Task: estimate the LDA result for tetragonal (P42/nmc) Hf0.5Zr0.5O2 with Fe on 12.5% of the cation sites and compensating vacancies on 3.12% of the O sites (stress-free, one quasi-random Hf14Zr14Fe4O62 cell) (remark: the same calculation in r2SCAN+rVV10 missed its lab check; the tetragonal cell is distorted, and is tetragonal only on average).
Answer: energy relative to the polar Pca21 phase -34.1 meV per formula unit

Q: What does r2SCAN+rVV10 give for CH3F on the Ru(0001) surface covered by one monolayer of H occupying fcc threefold hollows (molecular adsorption, coverage 0.99 nm⁻²)?
A: The shortest nonbonded distance from adsorbate F to surface Ru is 3.29 Å, the largest change in C-F bond length on adsorption is 0.006 Å and the largest change in C-H bond length on adsorption is 0.001 Å.

Q: What does r²SCAN give for a Ga atom (bonded to 5 O; 3.94 Å from the defect) at an O vacancy (charge 0; the missing O was bonded to 3 In and 1 Zn; nearest metals Zn at 1.8 Å, In at 1.9 Å, In at 2.1 Å, In at 2.2 Å and In at 3.6 Å) in amorphous In-Ga-Zn-O (In:Ga:Zn = 2:1:1) (remark: such values missed their lab check; a learned potential made the glass; includes a lasting rearrangement of the glass)?
A: The quadrupole coupling C_Q of ⁷¹Ga is 12.4 MHz and the field-gradient asymmetry η is 0.20.

Q: What does PBE0-D3(BJ)//ωB97X-D3(BJ) give for e + RuCl2(CO)3 → Cl + RuCl(CO)3+ + 2e (dissociative ionization, gas phase) (remark: not checked against measurements)?
A: The thermochemical threshold energy at 0 K is 11.01 eV.

Q: What does r²SCAN give for an O atom (bonded to 1 In and 2 Zn; 3.36 Å from the defect) at interstitial H (charge +1; as a hydroxyl; nearest metals Zn at 2.5 Å, Zn at 2.5 Å, Zn at 2.5 Å, Ga at 3.2 Å and Ga at 3.2 Å) in amorphous In-Ga-Zn oxide (In:Ga:Zn = 1:2:1) (remark: such values missed their lab check; a learned potential made the glass)?
A: The quadrupole coupling C_Q of ¹⁷O is 4.33 MHz and the field-gradient asymmetry η is 0.12.

Task: estimate the HSE06 on r2SCAN geometries result for an O atom (bonded to 3 In and 1 Ga at 1.84 to 2.19 Å) in amorphous phase of InGaZnO4 (3 K/ps quench) (defect-free, melt-quenched sample 3) (remark: such values missed their lab check; a learned potential made the glass).
Answer: quadrupole coupling C_Q of ¹⁷O 1.99 MHz

Q: What does B2GP-PLYP-D3(BJ)//ωB97X-D3(BJ) give for the H⁻ + AlCl2⁺ ion-pair channel of gas-phase AlHCl2 under electron impact (remark: not checked against measurements)?
A: The thermochemical threshold energy at 0 K is 10.78 eV.

Q: What does DD-PBE0 on HSE06 geometries give for a Si–H defect pair (Si_C–H_i) in 4H-SiC (4H polytype, charge 0, spin 1/2, on the hexagonal site of C, about Cs symmetry, nucleus: Si with 1 H at 1.66 Å and 4 Si at 2.15 to 2.19 Å, part of the defect, 1.66 Å from the atom with the most spin) (remark: this charge is never the stable one)?
A: The net spin on the atom (in its Voronoi cell) is 0.128 electrons.

Q: What does ωB97M-V//PBE0-D3(BJ) give for the gas-phase reaction Si(NEt2)4 + NH3 → Si(NH2)(NEt2)3 + HNEt2 (remark: not checked against measurements; the barrier from the reactants' complex may be much higher)?
A: The activation enthalpy at 298 K (one step, from separated reactants) is 182.4 kJ/mol, the Gibbs energy of activation at 298 K and 1 bar (one step, from separated reactants) is 232 kJ/mol, the Gibbs energy of activation at 500 K and 1 bar (one step, from separated reactants) is 265 kJ/mol and the Gibbs energy of activation at 700 K and 1 bar (one step, from separated reactants) is 297 kJ/mol.

Task: estimate the rev-vdW-DF2 result for a supported Ir_3 cluster on bare AlN(10-10) (lowest-energy structure found, unreacted with the surface) (remark: the same calculation in r2SCAN+rVV10 missed its lab check).
Answer: binding energy per atom against isolated adatoms (positive if bound) 1.47 eV, energy to detach one atom as an isolated adatom 2.31 eV, energy per atom relative to the bulk metal 2.19 eV and binding energy per atom against free atoms (positive if bound) 5.52 eV

Task: estimate the PBE0-D3(BJ) result for the gas-phase reaction TiCp(OMe)3 → TiCp(OMe)2 + OMe (remark: not checked against measurements).
Answer: bond dissociation enthalpy at 298 K 326.1 kJ/mol and reaction entropy at 298 K and 1 bar 173 J/(mol K)

Q: What does r²SCAN give for interstitial F in Ta2N [P-31m] (most stable site, F next to 4 Ta and 3 N) (remark: rough, from a coarse k-mesh)?
A: The relaxation volume is 8.2 Å³.

Q: What does GGA-PBEsol give for B at the coincidence-site interface formed by Mo(110) and wurtzite-type AlN(000-1) with N termination (interfacial solute density of one atom per 0.84 nm², 6:5 surface cells in coincidence at 19.5°, AlN side strained by 1.4% and -0.6%) (remark: not checked against measurements; an idealized interface, with no sites tried inside the AlN)?
A: The segregation energy from an interstitial site in bulk Mo (negative if bound) (most stable site) is -1.66 eV.

Task: estimate the r2SCAN+rVV10 result for Mo(NMe2)4 adsorbed on TiN(111), with a full layer of NH in the places of the next N (molecular adsorption, coverage 1.08 nm⁻²) (remark: an idealized termination).
Answer: net Bader charge on the adsorbate 0.01 e and work function change on adsorption -0.12 eV

Q: What does scalar-relativistic LDA give for an isolated pair of neutral Mg and V atoms (lowest electronic state found, relative to the separate atoms) (remark: not checked against measurements)?
A: The interaction energy (1.6 Å apart) is 5.410 eV, the interaction energy (1.8 Å apart) is 2.359 eV, the interaction energy (2 Å apart) is 0.764 eV, the interaction energy (2.2 Å apart) is -0.067 eV, the interaction energy (2.4 Å apart) is -0.558 eV and the interaction energy (2.6 Å apart) is -0.762 eV.

Q: What does r2SCAN + Boltzmann transport give for O-covered PdSi(010) (MnP structure type), 8.0 O atoms nm⁻², random deposition followed by annealing (mean of 2 realizations, slab cross-section 137 Å²) (remark: this method missed its lab check on pure metals)?
A: The diffuseness 1 - p of electron scattering (share of drift momentum lost, 0 if specular) is 0.886, the added resistivity times thickness per surface of a thick film (averaged over current directions) is 20.37 μΩ cm nm, the added resistivity times thickness per surface of a thick film (current along [100]) is 15.07 μΩ cm nm and the added resistivity times thickness per surface of a thick film (current along [001]) is 25.68 μΩ cm nm.